First-principles data

Compound	Case	Theory	Remark	Percentage of sites with q = -1 as the lowest-energy charge state [%]	Percentage of sites with q = +1 as the lowest-energy charge state [%]
H_i in a-In-W-Zn-O (In:W:Zn = 3:1:2)	electron chemical potential at the CBM, 18 sampled sites that can bind excess electrons	HISS	a learned potential made the glass; not checked against measurements; single trapped electrons weren't searched, and may be lower in hybrids	83	17